Relaxed structures from a DFT study of Zr on B's site at the coherent twin boundary on (111) in BAs (F-43m); a rotation twin

They can include metastable forms, forms that only their symmetry keeps from distorting, and reference structures, such as a clean host or a free molecule. Many lattices were held, and may come from another functional. Learned potentials proposed many of the starting structures, and made any amorphous part.

A periodic cell with the fault and a point defect at one site (144 As, 143 B and 1 Zr atoms, charge +1), relaxed in r2SCAN:
288
Lattice="10.1538 -5.8623 0 0 11.7246 0 0 0 33.2042" pbc="T T T"
As 5.076 -2.931 2.036
As 8.461 -2.931 2.036
As -0.001 0 2.039
As 3.384 0 2.039
As 6.768 0 2.039
As 1.692 2.931 2.039
As 5.076 2.931 2.039
As 8.46 2.931 2.036
As -0.001 5.861 2.036
As 3.384 5.862 2.039
As 6.768 5.861 2.036
As 1.692 8.794 2.036
B 6.769 -3.908 2.719
B 1.692 -0.977 2.726
B 5.076 -0.977 2.727
B 8.461 -0.978 2.725
B -0.001 1.954 2.727
B 3.384 1.954 2.727
B 6.769 1.954 2.727
B 1.692 4.885 2.727
B 5.077 4.885 2.726
B 8.46 4.885 2.725
B -0.001 7.816 2.719
B 3.384 7.817 2.725
As 6.768 -3.908 4.783
As 10.152 -3.908 4.795
As 5.076 -0.978 4.795
As 8.461 -0.977 4.793
As 3.384 1.954 4.796
As 6.769 1.954 4.795
As 10.153 1.954 4.783
As 1.691 4.886 4.795
As 5.076 4.886 4.795
As 8.46 4.885 4.792
As 3.384 7.817 4.792
As 1.691 10.747 4.795
B 6.769 -1.958 5.476
B 10.152 -1.954 5.483
B 1.691 0.977 5.484
B 5.076 0.977 5.484
B 8.465 0.979 5.476
B 3.384 3.909 5.484
B 6.769 3.909 5.483
B 10.152 3.903 5.476
B 1.688 6.843 5.476
B 5.08 6.843 5.476
B 8.456 6.841 5.476
B 3.384 9.77 5.483
As 6.772 -1.961 7.542
As 8.469 0.978 7.542
As 10.149 3.9 7.541
As 1.686 6.847 7.541
As 5.081 6.847 7.541
As 8.451 6.84 7.541
As 10.151 -1.953 7.552
As 1.687 0.974 7.552
As 5.08 0.975 7.552
As 3.384 3.914 7.552
As 6.77 3.909 7.551
As 3.384 9.769 7.552
B 5.079 -2.928 8.244
B 8.462 -2.934 8.245
B 3.384 -0.004 8.24
B 6.786 -0.01 8.215
B 1.688 2.934 8.24
B 5.08 2.934 8.24
B 8.459 2.928 8.244
B 0.003 5.863 8.245
B 3.384 5.885 8.212
B 6.764 5.863 8.244
B 10.133 5.851 8.212
B 1.689 8.797 8.244
As 5.081 -2.927 10.341
As 8.461 -2.936 10.341
As 3.384 -0.012 10.332
As 6.802 -0.018 10.291
As 1.681 2.938 10.333
As 5.087 2.938 10.332
As 8.461 2.926 10.341
As 10.117 5.842 10.286
As 0.004 5.865 10.341
As 3.384 5.904 10.287
As 6.764 5.866 10.341
As 1.687 8.797 10.341
B 6.774 -1.958 11.043
B 10.148 -1.951 11.043
B 1.65 0.953 10.956
B 5.115 0.955 10.963
B 8.467 0.975 11.044
B 6.773 3.911 11.043
B 10.147 3.903 11.043
B 3.385 3.957 10.957
B 1.69 6.847 11.043
B 5.078 6.847 11.043
B 8.454 6.838 11.043
B 3.384 9.765 11.043
As 1.379 0.791 12.978
As 5.368 0.81 12.992
As 3.391 4.268 12.98
As 6.801 -1.991 13.124
As 10.148 -1.951 13.115
As 8.509 0.968 13.124
As 6.776 3.912 13.116
As 10.12 3.867 13.124
As 8.41 6.832 13.124
As 1.673 6.888 13.124
As 5.095 6.89 13.124
As 3.385 9.763 13.116
B 6.769 -3.905 13.83
B 10.07 -3.904 13.826
B 5.113 -1.05 13.828
B 8.465 -0.979 13.826
B 6.851 1.96 13.828
B 10.152 1.952 13.83
B 8.458 4.884 13.826
B 1.647 4.956 13.826
B 5.127 4.959 13.828
B 3.384 7.82 13.826
B 1.653 10.667 13.828
Zr 3.359 1.964 13.877
As 6.771 -3.908 15.908
As 10.144 -3.915 15.912
As 5.089 -0.985 15.913
As 8.467 -0.98 15.903
As 6.783 1.948 15.913
As 1.694 4.898 15.912
As 5.079 4.899 15.913
As 8.458 4.882 15.903
As 0.001 7.816 15.908
As 3.386 7.821 15.903
As 1.682 10.74 15.913
As 3.391 1.952 16.342
B 8.459 -2.93 16.605
B 6.777 -0.004 16.603
B 10.152 0.002 16.605
B 8.467 2.932 16.605
B 3.386 5.87 16.603
B 6.774 5.865 16.605
B 10.148 5.858 16.603
B 1.693 8.788 16.605
B 5.079 8.789 16.605
B 3.386 -0.071 16.681
B 1.637 2.964 16.679
B 5.14 2.966 16.682
As 8.459 -2.929 18.682
As 3.386 -0.045 18.739
As 6.773 -0.002 18.679
As 10.151 0.002 18.683
As 8.467 2.933 18.683
As 1.656 2.952 18.738
As 5.118 2.953 18.739
As 3.386 5.865 18.679
As 6.775 5.864 18.683
As 1.694 8.788 18.683
As 5.078 8.788 18.683
As -0.001 11.723 18.679
B 8.464 -4.882 19.369
B 6.767 -1.955 19.369
B 10.129 -1.94 19.404
B 1.687 0.973 19.378
B 5.085 0.973 19.379
B 8.462 0.98 19.369
B 3.386 3.915 19.378
B 6.798 3.923 19.405
B 1.691 6.836 19.369
B 5.08 6.836 19.369
B 3.386 9.739 19.405
B 0.005 9.769 19.369
As 8.464 -4.885 21.442
As 6.769 -1.955 21.442
As 1.691 0.975 21.449
As 5.081 0.975 21.449
As 8.462 0.978 21.442
As 3.386 3.911 21.449
As 1.693 6.837 21.442
As 5.079 6.837 21.442
As 0.003 9.77 21.442
As 10.143 -1.947 21.462
As 6.783 3.915 21.463
As 3.386 9.755 21.463
B 6.77 -3.909 22.128
B 10.152 -3.907 22.134
B 5.078 -0.981 22.134
B 8.454 -0.973 22.14
B 3.386 1.953 22.129
B 6.773 1.955 22.134
B 1.69 4.886 22.134
B 5.081 4.886 22.134
B 8.471 4.89 22.14
B 0.001 7.816 22.128
B 3.386 7.806 22.14
B 1.693 10.744 22.134
As 6.77 -3.909 24.197
As 5.078 -0.979 24.201
As 8.458 -0.975 24.204
As 0 1.953 24.201
As 3.385 1.953 24.198
As 6.771 1.953 24.201
As 1.692 4.886 24.201
As 5.078 4.885 24.201
As 8.467 4.887 24.204
As 0.001 7.816 24.197
As 3.385 7.81 24.204
As 1.692 10.746 24.201
B 8.461 -2.931 24.887
B 0.003 0 24.891
B 3.385 -0.001 24.886
B 6.768 0 24.891
B 1.692 2.931 24.886
B 5.078 2.931 24.886
B 8.463 2.931 24.887
B -0.001 5.862 24.887
B 3.385 5.859 24.891
B 6.771 5.862 24.887
B 1.693 8.791 24.887
B 5.077 8.791 24.887
As 8.461 -2.932 26.977
As 0.001 0 26.979
As 3.385 -0.001 26.976
As 6.768 0 26.979
As 1.692 2.93 26.976
As 5.077 2.93 26.976
As 8.462 2.93 26.977
As 0 5.862 26.977
As 3.385 5.86 26.979
As 6.77 5.862 26.977
As 1.692 8.792 26.977
As 5.077 8.792 26.977
B 6.769 -3.909 27.669
B 1.693 -0.978 27.669
B 5.077 -0.978 27.668
B 8.461 -0.978 27.669
B 0 1.954 27.668
B 3.385 1.953 27.667
B 6.77 1.954 27.668
B 1.692 4.884 27.668
B 5.078 4.884 27.669
B 8.462 4.885 27.669
B 0 7.816 27.669
B 3.385 7.815 27.668
As 6.769 -3.909 29.733
As 1.692 -0.978 29.733
As 5.076 -0.978 29.733
As 8.461 -0.978 29.733
As 0 1.953 29.733
As 3.384 1.953 29.733
As 6.769 1.953 29.733
As 1.692 4.884 29.733
As 5.077 4.884 29.733
As 8.461 4.884 29.733
As 0 7.815 29.734
As 3.384 7.816 29.733
B 8.462 -4.886 30.419
B 3.385 -1.955 30.419
B 6.769 -1.955 30.419
B 1.692 0.976 30.419
B 5.077 0.976 30.419
B 8.461 0.976 30.419
B 0 3.907 30.419
B 3.385 3.907 30.419
B 6.769 3.907 30.419
B 1.692 6.838 30.419
B 5.077 6.838 30.419
B 0 9.77 30.419
As 3.384 -1.954 32.487
As 6.769 -1.955 32.487
As 1.692 0.976 32.488
As 5.076 0.976 32.488
As 8.461 0.976 32.487
As 0 3.907 32.487
As 3.384 3.907 32.488
As 6.768 3.907 32.487
As 1.692 6.839 32.487
As 5.076 6.839 32.487
As 8.461 6.838 32.487
As -0.001 9.77 32.487
B 5.076 -2.931 33.173
B 8.462 -2.932 33.173
B 0 0 33.175
B 3.384 0 33.175
B 6.769 0 33.175
B 1.692 2.93 33.175
B 5.076 2.93 33.175
B 8.46 2.931 33.173
B 0 5.861 33.173
B 3.384 5.862 33.175
B 6.769 5.861 33.173
B 1.692 8.793 33.173

A periodic cell with the fault and a point defect at one site (144 As, 143 B and 1 Zr atoms, charge +1), relaxed in r2SCAN:
288
Lattice="10.1538 -5.8623 0 0 11.7246 0 0 0 33.2042" pbc="T T T"
As 5.11 -2.948 2.032
As 3.412 -0.014 2.011
As 6.802 -0.017 2.032
As 1.714 2.928 2.015
As 5.151 2.946 1.95
As 8.491 2.918 2.027
As 0.02 5.84 2.03
As 3.412 5.846 2.027
As 6.8 5.859 2.03
As 1.718 8.725 1.951
As 0.015 11.71 2.015
As 8.511 -2.958 2.05
B 3.459 1.989 2.584
B 1.701 10.669 2.585
B 6.808 -3.916 2.736
B 5.099 -0.988 2.707
B 8.489 -1.004 2.737
B 6.8 1.941 2.714
B 1.717 4.877 2.728
B 5.11 4.884 2.718
B 8.482 4.871 2.728
B 0.019 7.791 2.719
B 3.413 7.799 2.714
B 0.058 1.923 2.768
As 3.655 2.256 4.581
As 1.568 10.366 4.582
As 6.824 -3.903 4.814
As 5.089 -0.982 4.777
As 8.486 -1.024 4.814
As 6.821 1.947 4.798
As 10.128 1.875 4.808
As 1.7 4.891 4.807
As 5.134 4.949 4.807
As 8.462 4.879 4.807
As 3.418 7.778 4.798
As 0.165 1.861 4.869
B 8.531 -4.891 5.518
B 6.787 -1.963 5.514
B 8.466 0.915 5.506
B 5.123 1.013 5.474
B 10.066 3.796 5.512
B 0.041 3.855 5.518
B 6.779 3.907 5.51
B 3.439 4.043 5.512
B 1.7 6.834 5.51
B 5.135 6.869 5.506
B 3.378 9.716 5.475
Zr 2.515 0.504 5.817
As 6.759 -1.946 7.584
As 10.137 -1.934 7.598
As 5.058 1.014 7.592
As 8.443 0.981 7.58
As 3.377 3.93 7.595
As 6.761 3.924 7.586
As 10.133 3.907 7.595
As 1.676 6.842 7.586
As 8.437 6.847 7.598
As 5.066 6.856 7.58
As 3.345 9.77 7.592
As 1.534 1.071 7.959
B 5.069 -2.915 8.279
B 8.45 -2.922 8.294
B 3.344 0.025 8.339
B 6.752 0.002 8.279
B 10.131 0.014 8.289
B 8.441 2.933 8.286
B 5.064 2.962 8.291
B 3.374 5.882 8.286
B 6.748 5.879 8.288
B 1.661 8.792 8.291
B 1.666 3.039 8.395
B 10.049 5.834 8.395
As 5.06 -2.917 10.379
As 8.447 -2.921 10.392
As 3.369 0.011 10.425
As 6.75 0.01 10.379
As 10.133 0.017 10.386
As 5.059 2.947 10.388
As 8.44 2.938 10.385
As 3.37 5.882 10.385
As 6.746 5.875 10.386
As 1.671 8.805 10.389
As 1.676 2.99 10.464
As 10.097 5.851 10.464
B 6.752 -1.942 11.077
B 10.122 -1.925 11.11
B 1.663 0.996 11.104
B 5.066 0.993 11.084
B 8.44 0.988 11.077
B 3.383 3.939 11.109
B 6.752 3.921 11.08
B 10.128 3.898 11.109
B 1.675 6.851 11.08
B 5.059 6.855 11.078
B 8.422 6.855 11.11
B 3.367 9.775 11.084
As 6.754 -1.942 13.149
As 8.445 0.986 13.15
As 5.063 6.853 13.15
As 8.437 -4.871 13.169
As 3.37 -1.946 13.154
As 10.131 -1.937 13.169
As 1.676 0.989 13.168
As 5.065 0.989 13.154
As 3.381 3.927 13.168
As 6.756 3.919 13.15
As 10.138 3.906 13.168
As 1.678 6.849 13.151
B 6.749 -3.894 13.846
B 10.135 -3.895 13.847
B 5.063 -0.967 13.836
B 8.441 -0.964 13.846
B 3.374 1.967 13.842
B 6.757 1.966 13.838
B 10.139 1.956 13.846
B 1.68 4.897 13.843
B 5.07 4.901 13.846
B 8.447 4.894 13.843
B 3.371 7.825 13.839
B 1.678 10.754 13.843
As 6.757 -3.898 15.914
As 10.143 -3.9 15.914
As 1.684 -0.971 15.912
As 5.067 -0.969 15.908
As 8.449 -0.968 15.914
As 3.377 1.962 15.911
As 6.761 1.962 15.909
As 10.144 1.957 15.913
As 1.684 4.894 15.912
As 5.072 4.896 15.913
As 8.452 4.892 15.912
As 3.375 7.824 15.909
B 10.145 -5.856 16.596
B 5.067 -2.923 16.597
B 8.451 -2.923 16.598
B 3.377 0.007 16.596
B 6.759 0.008 16.597
B 10.145 0.005 16.599
B 1.685 2.939 16.596
B 5.07 2.939 16.596
B 8.454 2.937 16.597
B 3.378 5.87 16.597
B 6.762 5.871 16.599
B 1.684 8.798 16.596
As 10.151 -5.859 18.665
As 5.072 -2.926 18.666
As 8.457 -2.927 18.666
As 3.382 0.004 18.665
As 6.765 0.005 18.666
As 10.15 0.003 18.667
As 1.689 2.935 18.665
As 5.074 2.935 18.665
As 8.458 2.935 18.666
As 3.382 5.866 18.665
As 6.767 5.867 18.667
As 1.689 8.797 18.665
B 8.459 -4.882 19.352
B 3.381 -1.951 19.352
B 6.766 -1.95 19.352
B 10.151 -1.951 19.352
B 1.69 0.98 19.351
B 5.074 0.981 19.352
B 8.459 0.98 19.352
B 3.383 3.912 19.351
B 6.767 3.912 19.351
B 10.151 3.911 19.351
B 1.69 6.842 19.352
B 5.074 6.843 19.352
As 8.464 -4.884 21.42
As 3.387 -1.953 21.42
As 6.771 -1.953 21.42
As 1.695 0.978 21.42
As 5.079 0.978 21.42
As 8.464 0.978 21.42
As 0.002 3.909 21.42
As 3.387 3.909 21.42
As 6.772 3.909 21.42
As 1.695 6.84 21.42
As 5.079 6.84 21.42
As 0.003 9.771 21.42
B 6.773 -3.908 22.106
B 1.696 -0.977 22.106
B 5.08 -0.977 22.106
B 8.464 -0.977 22.106
B 0.003 1.954 22.106
B 3.388 1.954 22.106
B 6.772 1.954 22.106
B 1.696 4.885 22.106
B 5.08 4.885 22.106
B 8.465 4.885 22.106
B 0.003 7.816 22.106
B 3.388 7.817 22.106
As 6.778 -3.911 24.173
As 1.701 -0.98 24.173
As 5.085 -0.98 24.173
As 8.469 -0.98 24.173
As 0.008 1.951 24.172
As 3.393 1.951 24.173
As 6.777 1.951 24.173
As 1.701 4.882 24.173
As 5.085 4.882 24.173
As 8.47 4.883 24.173
As 0.008 7.813 24.173
As 3.393 7.814 24.173
B 5.086 -2.935 24.861
B 8.471 -2.935 24.862
B 0.01 -0.003 24.86
B 3.394 -0.004 24.862
B 6.778 -0.004 24.861
B 1.701 2.926 24.86
B 5.086 2.928 24.862
B 8.471 2.928 24.86
B 0.009 5.858 24.861
B 3.394 5.859 24.86
B 6.778 5.859 24.86
B 1.701 8.79 24.862
As 0.016 -0.006 26.948
As 1.707 2.922 26.948
As 8.476 2.925 26.949
As 0.014 5.854 26.95
As 3.399 5.855 26.949
As 6.784 5.857 26.95
As 5.092 -2.938 26.951
As 8.476 -2.938 26.952
As 3.4 -0.008 26.952
As 6.784 -0.007 26.951
As 5.092 2.925 26.952
As 1.707 8.786 26.952
B 6.785 -3.915 27.645
B 1.709 -0.984 27.644
B 5.094 -0.985 27.644
B 8.476 -0.984 27.645
B 0.016 1.947 27.644
B 3.4 1.946 27.644
B 6.786 1.947 27.643
B 1.707 4.875 27.638
B 5.093 4.879 27.642
B 8.48 4.88 27.638
B 0.015 7.808 27.642
B 3.401 7.808 27.643
As 6.789 -3.918 29.71
As 1.714 -0.988 29.71
As 5.1 -0.989 29.709
As 8.481 -0.987 29.711
As 0.02 1.944 29.709
As 3.406 1.943 29.709
As 6.792 1.945 29.707
As 1.712 4.869 29.699
As 5.099 4.877 29.707
As 8.487 4.879 29.699
As 0.02 7.803 29.706
As 3.405 7.803 29.707
B 8.482 -4.895 30.396
B 3.409 -1.966 30.394
B 6.793 -1.966 30.404
B 1.713 0.967 30.398
B 5.101 0.965 30.394
B 8.482 0.966 30.399
B 0.02 3.897 30.396
B 3.406 3.899 30.392
B 6.8 3.904 30.382
B 1.713 6.817 30.382
B 5.098 6.829 30.399
B 0.021 9.759 30.392
As 6.813 3.907 32.443
As 1.716 6.804 32.443
As 8.487 -4.896 32.465
As 6.8 -1.97 32.477
As 1.714 0.966 32.467
As 5.109 0.964 32.46
As 8.487 0.963 32.47
As 0.023 3.894 32.465
As 3.415 3.896 32.459
As 5.103 6.827 32.47
As 0.026 9.752 32.459
As 3.413 9.751 32.461
B 3.411 -0.014 33.147
B 5.132 2.934 33.108
B 1.719 8.747 33.109
B 5.106 -2.945 33.163
B 8.495 -2.949 33.173
B 6.797 -0.015 33.163
B 1.717 2.923 33.15
B 8.49 2.919 33.156
B 0.023 5.844 33.158
B 3.411 5.846 33.155
B 6.798 5.854 33.158
B 0.021 11.709 33.151

A periodic cell with the fault and a point defect at one site (144 As, 143 B and 1 Zr atoms, charge +1), relaxed in r2SCAN:
288
Lattice="10.1538 -5.8623 0 0 11.7246 0 0 0 33.2042" pbc="T T T"
As 5.068 -2.926 2.042
As 6.769 0 2.049
As 5.085 2.936 2.042
As 0 5.853 2.041
As 3.384 5.862 2.05
As 8.458 -2.931 2.053
As -0.001 -0.001 2.057
As 3.386 0.002 2.053
As 1.694 2.931 2.053
As 8.463 2.929 2.053
As 6.767 5.865 2.053
As 1.69 8.791 2.052
B 6.757 -3.902 2.73
B 1.687 -0.974 2.747
B 5.075 -0.975 2.742
B 8.461 -0.979 2.742
B 0 1.947 2.748
B 3.396 1.961 2.729
B 6.771 1.955 2.742
B 1.692 4.883 2.742
B 5.078 4.887 2.743
B 8.466 4.888 2.748
B 0 7.803 2.729
B 3.382 7.817 2.742
As 6.734 -3.889 4.792
As 10.153 -3.88 4.838
As 1.716 -0.992 4.837
As 5.078 -0.973 4.813
As 8.456 -0.978 4.813
As 3.418 1.973 4.792
As 6.772 1.95 4.813
As 1.697 4.884 4.813
As 5.074 4.89 4.813
As 8.436 4.871 4.837
As 0 7.777 4.791
As 3.381 7.813 4.813
B 8.398 -4.849 5.512
B 3.403 -1.965 5.525
B 6.763 -1.943 5.515
B 1.755 1.013 5.512
B 5.089 0.976 5.515
B 8.454 0.967 5.515
B 0 3.93 5.525
B 3.39 3.919 5.515
B 6.75 3.897 5.525
B 1.699 6.829 5.515
B 5.064 6.839 5.515
B -0.001 9.697 5.511
Zr 0 0 7.244
As 8.077 -4.663 7.599
As 3.392 -1.958 7.591
As 6.722 -1.896 7.59
As 8.435 0.907 7.59
As 5.15 0.989 7.59
As 2.077 1.199 7.599
As -0.001 3.917 7.591
As 6.76 3.904 7.591
As 3.431 3.966 7.59
As 1.719 6.769 7.59
As 5.003 6.852 7.59
As -0.001 9.326 7.597
B 5.074 -2.929 8.29
B 8.403 -2.803 8.312
B 3.524 -0.014 8.312
B 6.769 0 8.296
B 8.378 2.817 8.311
B 5.079 2.933 8.29
B 1.749 3.06 8.312
B 6.629 5.848 8.312
B 0 5.859 8.29
B 3.385 5.862 8.296
B 1.774 8.679 8.311
As 0 0 10.194
As 5.079 -2.931 10.384
As 8.453 -2.919 10.39
As 3.399 0.002 10.39
As 6.769 0 10.385
As 1.701 2.944 10.39
As 5.074 2.931 10.384
As 8.455 2.917 10.389
As 0 5.864 10.384
As 3.384 5.862 10.386
As 6.754 5.864 10.39
As 1.698 8.78 10.389
B 8.484 -4.898 11.024
B 1.669 0.964 11.024
B -0.001 9.796 11.023
B 3.389 -1.957 11.073
B 6.765 -1.95 11.084
B 5.082 0.98 11.082
B 8.46 0.971 11.082
B 0 3.914 11.074
B 3.389 3.912 11.084
B 6.764 3.906 11.073
B 1.693 6.834 11.083
B 5.071 6.842 11.082
As 8.469 -4.888 13.108
As 3.384 -1.953 13.142
As 6.767 -1.953 13.148
As 1.685 0.974 13.109
As 5.079 0.979 13.146
As 8.462 0.976 13.146
As 0 3.909 13.143
As 3.387 3.91 13.148
As 6.77 3.909 13.142
As 1.692 6.838 13.147
As 5.075 6.841 13.146
As 0 9.78 13.108
B 6.776 -3.912 13.818
B 1.688 -0.974 13.814
B 5.075 -0.976 13.832
B 8.461 -0.977 13.832
B 0 1.951 13.815
B 3.378 1.951 13.819
B 6.77 1.955 13.831
B 1.692 4.885 13.832
B 5.079 4.887 13.832
B 8.466 4.888 13.814
B 0 7.825 13.818
B 3.384 7.818 13.831
As 6.773 -3.909 15.894
As 1.691 -0.975 15.89
As 5.077 -0.975 15.901
As 8.463 -0.976 15.902
As 0.001 1.953 15.891
As 3.382 1.953 15.894
As 6.771 1.956 15.901
As 1.693 4.886 15.902
As 5.079 4.887 15.901
As 8.464 4.888 15.89
As 0.001 7.822 15.893
As 3.385 7.818 15.901
B 5.08 -2.931 16.585
B 8.463 -2.932 16.585
B 0.001 0.001 16.583
B 3.382 0 16.585
B 6.77 0.001 16.588
B 1.691 2.93 16.585
B 5.076 2.931 16.585
B 8.463 2.935 16.585
B 0.001 5.867 16.586
B 3.385 5.863 16.588
B 6.773 5.863 16.585
B 1.692 8.797 16.584
As 5.079 -2.931 18.658
As 8.462 -2.931 18.658
As 0 0 18.657
As 3.383 0.001 18.658
As 6.77 0.001 18.66
As 1.692 2.931 18.657
As 5.076 2.931 18.658
As 8.462 2.933 18.658
As 0 5.865 18.659
As 3.385 5.863 18.66
As 6.771 5.863 18.658
As 1.692 8.795 18.657
B 8.462 -4.885 19.348
B 3.385 -1.954 19.346
B 6.77 -1.954 19.347
B 1.691 0.977 19.347
B 5.076 0.977 19.347
B 8.462 0.979 19.348
B 0 3.909 19.346
B 3.384 3.908 19.347
B 6.769 3.909 19.347
B 1.693 6.841 19.348
B 5.078 6.84 19.348
B 0 9.772 19.347
As 8.462 -4.885 21.42
As 3.385 -1.954 21.419
As 6.77 -1.954 21.42
As 1.692 0.977 21.42
As 5.077 0.977 21.42
As 8.461 0.978 21.421
As 0 3.909 21.419
As 3.385 3.908 21.419
As 6.769 3.908 21.419
As 1.693 6.84 21.42
As 5.077 6.839 21.42
As 0 9.77 21.42
B 6.769 -3.908 22.109
B 1.692 -0.977 22.109
B 5.077 -0.977 22.109
B 8.461 -0.977 22.109
B 0 1.955 22.109
B 3.384 1.954 22.109
B 6.769 1.954 22.11
B 1.692 4.885 22.109
B 5.077 4.885 22.109
B 8.461 4.885 22.109
B 0 7.817 22.11
B 3.385 7.816 22.11
As 6.769 -3.908 24.18
As 1.692 -0.977 24.18
As 5.076 -0.977 24.18
As 8.461 -0.977 24.18
As 0 1.955 24.18
As 3.384 1.954 24.18
As 6.769 1.954 24.181
As 1.692 4.885 24.18
As 5.077 4.885 24.18
As 8.461 4.885 24.18
As 0 7.817 24.181
As 3.384 7.817 24.181
B 5.077 -2.931 24.872
B 8.461 -2.931 24.871
B -0.001 0 24.87
B 3.384 0 24.871
B 6.769 0 24.871
B 1.692 2.931 24.871
B 5.076 2.931 24.872
B 8.461 2.932 24.871
B 0 5.862 24.871
B 3.384 5.862 24.871
B 6.769 5.862 24.871
B 1.692 8.794 24.871
As 5.076 -2.931 26.965
As 8.461 -2.932 26.965
As -0.001 0 26.963
As 3.384 0 26.964
As 6.769 0 26.965
As 1.692 2.931 26.965
As 5.076 2.931 26.965
As 8.461 2.931 26.965
As -0.001 5.862 26.965
As 3.384 5.862 26.964
As 6.768 5.862 26.965
As 1.692 8.794 26.965
B 6.769 -3.908 27.661
B 1.692 -0.977 27.659
B 5.077 -0.977 27.661
B 8.461 -0.977 27.66
B 0 1.954 27.66
B 3.384 1.954 27.661
B 6.769 1.954 27.66
B 1.692 4.885 27.661
B 5.076 4.885 27.66
B 8.461 4.886 27.659
B 0 7.817 27.66
B 3.384 7.816 27.66
As 6.769 -3.909 29.729
As 1.691 -0.977 29.727
As 5.076 -0.978 29.729
As 8.461 -0.977 29.729
As -0.001 1.953 29.727
As 3.383 1.953 29.729
As 6.768 1.953 29.728
As 1.691 4.885 29.729
As 5.076 4.885 29.729
As 8.461 4.885 29.727
As -0.001 7.816 29.729
As 3.384 7.816 29.728
B 8.462 -4.886 30.419
B 3.383 -1.954 30.417
B 6.77 -1.955 30.42
B 1.691 0.976 30.419
B 5.076 0.976 30.42
B 8.461 0.978 30.419
B -0.001 3.907 30.418
B 3.383 3.907 30.42
B 6.77 3.908 30.417
B 1.692 6.84 30.419
B 5.077 6.838 30.42
B -0.001 9.771 30.419
As 3.383 -1.953 32.487
As 6.769 -1.955 32.492
As 1.691 0.976 32.492
As 5.076 0.976 32.492
As 8.461 0.977 32.491
As 0 3.907 32.488
As 3.383 3.908 32.492
As 6.77 3.909 32.487
As 1.692 6.84 32.491
As 5.077 6.839 32.492
As 8.461 6.838 32.492
As -0.001 9.771 32.491
B 5.074 -2.93 33.178
B 8.464 -2.933 33.183
B -0.001 0 33.185
B 3.382 -0.002 33.183
B 6.769 0 33.182
B 1.689 2.929 33.183
B 5.079 2.933 33.178
B 8.461 2.934 33.182
B 0 5.859 33.177
B 3.384 5.862 33.183
B 6.771 5.861 33.183
B 1.692 8.796 33.182
